Computed values

* amorphous Al2O3 film between (0001)-oriented ruthenium electrodes, model's only Al atom bonded to four O and one Ru in the amorphous Al2O3 in a stack: PBEsol on r2SCAN geometries (remark: atoms' shifts narrowly missed their lab check; one small model of the interface; the stack has a lower, rebuilt form; the shift's zero is unsure by a few tenths of an eV; the frozen core made Al's shifts 12% off in test molecules) initial-state Al 2p binding-energy shift (relative to the mean line 3 to 5.5 Å from the metal in the amorphous Al2O3) -0.07 eV
* W(110)/amorphous Al2O3/W(110) with an excess of 6.2 O atoms nm⁻², model's only Al atom bonded to three O and two W in the amorphous Al2O3 in a stack: PBEsol on r2SCAN geometries (remark: atoms' shifts narrowly missed their lab check; one small model of the interface; the stack has a lower, rebuilt form; the shift's zero is unsure by a few tenths of an eV; the frozen core made Al's shifts 12% off in test molecules) initial-state Al 2p binding-energy shift (relative to the mean line 3 to 5.5 Å from the metal in the amorphous Al2O3) -0.48 eV
* Al2O3/In0.5Ga0.5As(110) interface, model's only Al atom bonded to six O in the amorphous Al2O3 in a stack: PBEsol on HSE06 geometries (remark: atoms' shifts narrowly missed their lab check; one small model of the interface; the alloy is an ordered stand-in; the frozen core made Al's shifts 12% off in test molecules) Al 2p binding energy shift in the initial-state approximation, relative to the average binding energy in the interior of the amorphous Al2O3 0.26 eV